DFT results

| Compound | Space group | System | Functional | Remark | Result |
|---|---|---|---|---|---|
| TbSF | P4/nmm | Mg_Tb | r²SCAN with HSE06 band edges | further charges may be stable | FWHM at room temperature of the luminescence from electron capture by a centre of charge 0 0.49 eV |
| LaCuO₃ | R-3c | neutral Vac_La, La-rich growth conditions | r2SCAN | - | formation energy 12.31 eV |
| LaPt₃Ga₄ (001) | P4/mmm | top layer La, then Pt | r2SCAN | - | WF 2.23 eV |
| zinc-blende InP | - | Be_In–Zn_In complex | HSE06 | - | pairing energy (positive = bound) for Be_In¹⁻ + Zn_In¹⁻ -> (Be_In–Zn_In)²⁻ -0.32 eV |
| 2H-MoS2 | P63/mmc | O on S's site next to a vacancy of Mo | r2SCAN | - | pairing energy (positive = bound) for O_S⁰ + Vac_Mo⁰ -> (O_S–Vac_Mo)⁰ 0.29 eV; pairing energy (positive = bound) for O_S⁰ + Vac_Mo¹⁻ -> (O_S–Vac_Mo)¹⁻ 0.37 eV; pairing energy (positive = bound) for O_S⁰ + Vac_Mo²⁻ -> (O_S–Vac_Mo)²⁻ 0.36 eV |
| BiNbO4 | P-1 | O vacancy, site 2i at 0.46 0.17 0.86, in the growth that favours it most | r²SCAN with HSE06 band edges | - | formation energy for EF in the middle of the band gap 0.29 eV |
| Ba2Al6O11 | Pnnm | (010) surface, ending in 2 Al over O, from the bulk band edges | r2SCAN | - | electron affinity (EA) 1.75 eV |
| BaMoO₄ | P2₁/m | Hᵢ | r²SCAN with HSE06 band edges | further charges may be stable | ZPL for capture of a valence-band hole (initial charge state -1) 3.82 eV; relaxation energy E_rel (hole capture, initial charge -1) 2.59 eV; average phonon energy ⟨ħω⟩ for hole trapping at a defect of charge -1 29 meV; lower bound on the Huang–Rhys factor S for hole capture in charge state -1 90.7; classical activation energy for non-radiative capture of a hole by the defect with charge -1 0.15 eV; vertical emission energy for radiative hole capture by the -1 state 1.23 eV |
| GdCuO₂ | P6₃/mmc | neutral Vac_Cu, Cu-rich growth conditions | r2SCAN | - | E_f (unrelaxed) 2.30 eV |
| Co₂Fe₀.₂₅Hf₀.₇₅Al | Fm-3m | random solid solution | r2SCAN | - | average sphere-integrated spin moment magnitude per Co atom 0.93 Bohr magnetons; average sphere-integrated spin moment magnitude per Hf atom 0.17 Bohr magnetons; average sphere-integrated spin moment magnitude per Fe atom 2.98 Bohr magnetons |
| hexagonal NiTe (0001) | - | top layer a half-occupied layer of Te, then Ni | r2SCAN | - | WF 4.83 eV |
| La2GaN3 | C2/c | La on Ga's site | r²SCAN with HSE06 band edges | - | zero-phonon line for electron capture in charge state +1 1.85 eV; reorganisation energy λ for electron capture by a centre of charge +1 0.48 eV; avg. phonon energy (e⁻ capture at q = +1) 48 meV; lower limit of the Huang-Rhys parameter for electron capture at q = +1 10.0; classical electron capture barrier ΔEb (initial charge +1) 0.98 eV; emission maximum assuming radiative electron capture by a center of charge +1 1.37 eV |
| YBO₂Se | Cmc2₁ | Vac_Se, at the chemical potential limit most favorable to the defect | r²SCAN with HSE06 band edges | further charges may be stable | ΔEf(q = +2) with the Fermi energy at the VBM 0.16 eV; ΔEf(q = +1) with the Fermi energy at the VBM 1.70 eV; ΔEf(q = 0) with the Fermi energy at the VBM 4.17 eV |
| Cu2CdSnTe3S | Cm | - | r²SCAN+rVV10 with HSE06 band edges | - | p-type Fermi-level pinning energy relative to the valence band maximum -0.03 eV; EC − EF at the n-type dopability limit 0.26 eV |
| In₃AsP₂ (010) | Cc | top layer In₂AsP, then In₂P₂, from the bulk band edges | r²SCAN+rVV10 | - | electron affinity (EA) 4.56 eV |
| V₃Al₂C (110) | P4₁32 | top layer 2 V, then 2 Al | r2SCAN | - | surface energy per unit area 2.39 J m-2 |